Compound & Theory & Remark & Result \\
\hline
R-3c GaF3(0001) on F-43m CdTe(111)B & r2SCAN+rVV10 with HSE06 band edges & - & valence band discontinuity ΔE$_v$ (positive if higher in GaF$_3$) -5.33 eV; conduction band discontinuity ΔE$_c$ (positive if higher in GaF$_3$) 1.14 eV \\
rhombohedral KPrO$_2$(10$\bar{1}$4) covered by cubic HoTl(100) & r2SCAN+rVV10 & this method failed a lab check: work of separation & work of separation 1.90 J/m2 \\
Fm-3m LiCl(100) on Cmc21 K2S3(010) & r2SCAN+rVV10 & - & work of separation 0.400 J/m2; d$_{min}$ (film–substrate) 2.50 angstrom; interfacial dipole energy 1.09 eV \\
MgZnO (12.5% Mg)/ZnO heterojunction on a (0001) Cd$_{0.25}$Zn$_{0.75}$O substrate & HSE06 + SOC & - & conduction band discontinuity ΔE$_c$ (positive if higher in ZnO) -0.180 eV; theoretical energy gap of Mg$_{0.125}$Zn$_{0.875}$O 2.75 eV; theoretical energy gap of ZnO 2.47 eV \\